Simulation summary

vdW-DF2 predicts that TiMoRu3Co3 (space group P4mm) has a V/N of 13.9 A^3/atom.
SevenNet-l3i5 (machine-learned potential) predicts that NaLi2F3 (space group Immm) (at 4.5 GPa) has a V/N of 9.4 A^3/atom.
RPBE predicts that SnZn2O3 (space group Cm) has a V/N of 16.8 A^3/atom.
MACE-MPA-0 (machine-learned potential) gives K3W4O12 (space group Im-3m) (at 12 GPa) a V/N of 12.5 A^3/atom.